Simulation summary

According to optB88-vdW//rev-vdW-DF2, the HfN(100) surface step HfNCl(a) → HfCl(a) + N(a) (Hf/N-terminated face) (remark: the same calculation in rev-vdW-DF2 missed its lab check) has a transition-state energy relative to the adsorbed reactant of 3.18 eV. According to r²SCAN, titanium substituting for silicon with added hydrogen close to the interface between Si4O5N2 and Si(001) (Si side of interface 1, d = 3.1 Å) (remark: one site in one model; not checked against measurements) has an energy required to remove the H atom to a free neutral atom at fixed defect charge 0 of 2.08 eV, an energy required to remove the H atom to a free neutral atom at fixed defect charge -1 of 2.21 eV, a binding energy referenced to a single H atom in vacuum (Fermi level midway between the Si VBM and CBM, positive for exothermic binding) of 2.08 eV and a binding energy relative to an isolated H atom with the Fermi level at the Si conduction band minimum (positive = bound) of 2.20 eV. According to r²SCAN+rVV10, Si impurity replacing Hf at the 180° DW on (010) in the polar o-phase (Pca2_1) of Hf0.5Zr0.5O2 (with the tetragonal pattern reversed and the polar layers in register, which is locally Pbca, cations ordered in planes that alternate along c, at +1% biaxial strain across the polar axis, charge 0, defect at (0, 0, 0) of the non-polar parent's cell, one defect per 53 Å² of wall, wall moving with oxygen crossing the cation plane) (remark: not checked against measurements; a lower path may be missing) has a barrier to the wall stepping through the defect in the more favourable direction of 0.703 eV, a ΔE‡ of the domain-wall step through the defect, harder direction of 1.048 eV, a maximum cumulative energy rise as the domain wall passes the defect, easier direction of 1.401 eV and an overall activation energy for the domain wall to cross the defect, harder direction of 1.401 eV. At the LC-ωPBE-D3(BJ)/SMD//B3LYP-D4 level, the cleavage of the Sc–O bond by H2O2 (O–O bond retained) in water for the Sc(OH)2(H2O)-OSc(OH)2(H2O) cluster model of Sc2O3 (3 additional explicit water molecules, 1 M etchant, pathway in which the metal first binds the incoming group) (remark: this method missed its lab check; includes the metal's uptake of water; the metal may hold too few waters; forms with a further bridge, which can be much lower, were left out) shows a complexation free energy at 25 °C (reactant complex minus separated reactants) of -61.1 kJ mol⁻¹, a G(TS1) − G(separated reactants) for Sc–O formation at 25 °C of -41.8 kJ mol⁻¹, a relative free energy ΔG of IM1 at 25 °C (bond still intact, new ligand other than water at the metal centre, separated reactants taken as zero) of -64.9 kJ mol⁻¹, a relative free energy of the bond-intact second intermediate bearing a new non-aqua ligand on the metal (25 °C, sum of isolated reactants set to zero) of -75.2 kJ mol⁻¹, a Gibbs free energy of TS3 (Sc-O bond cleavage) relative to the separated reactants at 25 °C of -34.1 kJ mol⁻¹ and a Gibbs energy ΔG of the post-reactive complex relative to the reactants at infinite separation (25 °C) of -51.2 kJ mol⁻¹.